the aqueous cleavage of the Si-Si bond of SiH(SiH3)(OH)-SiH3 (a cluster model of silicon) by H3PO4, 3 further explicit waters, etchant at 1 mol/L, direct path with no adduct
functional: LC-ωPBE-D3(BJ)/SMD//B3LYP-D4
remark: this method missed its lab check; the change with temperature is unreliable
log₁₀(k_TST/s⁻¹) per bond (80 °C, [etchant] = 1 M): -6.7
log₁₀(k_TST/s⁻¹) per bond (160 °C, [etchant] = 1 M): -5.1

initially clean amorphous HfO2 after adsorption of 10.0 HBr/nm², removal of one surface atom as H2O(g), lateral cell area of 1.20 nm²
functional: RPBE//r2SCAN+rVV10
remark: not checked against measurements; a rebuilt layer, which a real surface needn't reach; an upper bound; one patch of a glass that a learned potential made
removal energy of the most easily removed site found, with surface species providing any ligands: 0.88 eV

freestanding ZrO2 membrane with (010) faces and 6 cation layers, derived from the polar oIII polymorph (Pca2_1), polar axis: c, adsorbed H2O: 1 per face, cell area: 27 Å²
functional: r2SCAN+rVV10
remark: not checked against measurements
mean surface M–(μ_2-OH) distance: 2.12 Å
Bader group charge averaged over surface OH species with 2-fold cation coordination: -0.67 e

breaking of the Si-O bond in a cluster model of SiO2, Si(OSiH3)2(OH)-OSiH3, on reaction with H2F3⁻ in the aqueous phase, microsolvated by 3 extra waters, 1 mol/L etchant, associative route
functional: LC-ωPBE-D3(BJ)/SMD//B3LYP-D4
remark: this method missed its lab check
ΔG_PC relative to isolated reactants (T = 25 °C): 29.6 kJ/mol

gaseous SiHI, name: iodosilylene
functional: ωB97M-V//ωB97X-D3(BJ)
E(cation, optimized) − E(cation, neutral geometry): -0.23 eV
negative-ion energy change on relaxing from the neutral's geometry: -0.18 eV

gas-phase dissociative ionization e⁻ + HfF(NMe2)3 → Hf(NMe2)3⁺ + F + 2 e⁻
functional: B2GP-PLYP-D3(BJ)//ωB97X-D3(BJ)
remark: not checked against measurements
thermochemical threshold at 0 K: 12.27 eV

IrSi (Pnma), (201) surface, outer planes as cut: IrSi/IrSi/Ir/Si at depths of 0.0/1.0/1.2/1.6 Å, axes: 5.6 × 3.3 × 6.3 Å
functional: r2SCAN+rVV10//rev-vdW-DF2
remark: not checked against measurements
γ_surf: 2.81 J m⁻²

dissociation of SiI2N(C(CH3)(NCH3))(CH3)* into Me-amd* and SiI2* on the Ni-terminated δ-Ni2Si(100) surface (axes b < a < c), Me-amd: N,N'-dimethylacetamidinate
functional: harmonic transition-state theory on optB88-vdW//rev-vdW-DF2
remark: the same calculation in rev-vdW-DF2 missed its lab check on barriers; the barrier may be too low, as DFT didn't follow the whole path
log10 k_fwd (s⁻¹) at 200 °C: 11.0
log10 k_fwd (s⁻¹) at 300 °C: 11.4
log10 k_fwd (s⁻¹) at 400 °C: 11.7

gaseous In(OEt)⁺, doublet, cation of: ethoxoindium
functional: ωB97X-D3(BJ)
In-O internuclear distance: 2.469 Å

Hf0.5Zr0.5O2 (polar orthorhombic Pca2₁) doped with Ga on 6.25% of the cation sublattice and charge-balanced by vacancies on 1.56% of O sites, biaxially strained (0%) (001) film, one Hf15Zr15Ga2O63 special quasi-random supercell, monodomain state, direction 1 the long axis and direction 3 the polar axis, with P measured from fluorite
functional: r2SCAN+rVV10
remark: not checked against measurements
piezoelectric coefficient e33: -1.23 C m⁻²
piezoelectric coefficient e31: -1.48 C m⁻²
piezoelectric coefficient e32: -1.59 C m⁻²
piezoelectric coefficient e15: -0.22 C m⁻²
piezoelectric coefficient e24: 0.88 C m⁻²

gas-phase dissociative ionization e⁻ + ZnEt(NiPr2) → Zn(NiPr2) + C2H5⁺ + 2 e⁻
functional: r2SCAN-D4//ωB97X-D3(BJ)
remark: not checked against measurements
thermochemical threshold at 0 K: 11.06 eV

B-substituted wurtzite Al0.75Sc0.25N (2.08% cation-site substitution), cell and ions relaxed to zero stress, single Al35Sc12BN48 SQS cell
functional: r2SCAN+rVV10
mean net Bader charge of Al: 2.49 e
mean net Bader charge of Sc: 1.88 e
mean net Bader charge of B: 2.18 e
mean net Bader charge of N: -2.34 e